DFT results

Al2Pd6La3 in #229
functional: r2SCAN
net magnetic moment: 0.12 μB per atom